- one Mg atom on free-standing monolayer 1T-HfS2 with one S vacancy in the upper face: HSE06+rVV10 on r2SCAN+rVV10 geometries (remark: the same calculation in r2SCAN+rVV10 missed its lab check) binding energy at the global-minimum site with respect to the free atom, positive if bound 1.75 eV, most favourable site energy, adatom on the perfect sheet taken as zero -0.56 eV
- H-terminated Si(100)-(2×1), one H per surface dimer atom, full inhibitor layer of butanal (bound by butanal + H* → C4H9O*), 1.18 nm² cell, 6.8 molecules per nm²: ωB97M-V//r2SCAN+rVV10 (remark: r2SCAN+rVV10 missed its lab check on layers' densities and losses; this layer may not form) average ΔE of reaction per molecule -1.96 eV, reaction energy for returning the most weakly bound molecule to the layer -1.99 eV
- gaseous Hf(SH)4, name: tetrakis(sulfanyl)hafnium: binary-encounter-Bethe (BEB) theory on Hartree-Fock orbitals with an ωB97M-V threshold (remark: not checked against measurements; Hartree-Fock's electronic state may differ from DFT's) maximum total ionisation cross section by electron impact 19.3 Å², electron energy at which the ionization cross section peaks 63 eV
- zinc-blende BP (F-43m), antimony incorporated on the phosphorus sublattice (Sb(P)), neutral: PBEsol (partly with r2SCAN force constants) + T-matrix and Boltzmann transport (remark: the same calculation in r2SCAN missed its lab check) lattice thermal conductivity at 300 K for a defect concentration of 1 × 10¹⁷ cm⁻³ 488 W/mK, κL at 300 K with 1 × 10¹⁸ defects/cm³ 446 W/mK, lattice thermal conductivity κl (300 K, 1e19 defects/cm³) 322 W/mK, lattice thermal conductivity at 300 K for a defect concentration of 1 × 10²⁰ cm⁻³ 153 W/mK, kL (300 K, defect conc. 1e21 cm⁻³) 47.5 W/mK